Calculated properties

InP (pressure: 4 GPa) was studied in PBEsol, where its hole mass (harmonic mean over directions) equals 0.146 m_e. Experiment gives InP (F-43m) at ambient pressure a hole mass of 0.64 m_e.

Within HSE06@PBE, SnS2 (I-42d) is found to have a theoretical smallest direct gap of 2.777 eV. In the lab, SnS2 (CdI2 type (C6), P-3m1) shows a smallest direct gap of 2.88 eV (direct transition, optical absorption).

RhPd3 (Pm-3m) was studied in revPBE (remark: doubtful: it includes the strain energy of another functional's geometry), where its energy of mixing from Pd and Rh in the Fm-3m structure equals 77.53 meV/atom.

Within PET-OMAD-S (machine-learned potential), PtRuHfSi2 (I-4m2) is found to have a shear modulus (Hill average) of 92.86 GPa, a Young's modulus (Hill average) of 241.3 GPa, an elastic constant C11 of 288.2 GPa, an elastic constant C12 of 175.0 GPa, an elastic constant C13 of 129.8 GPa and an elastic constant C33 of 358.0 GPa.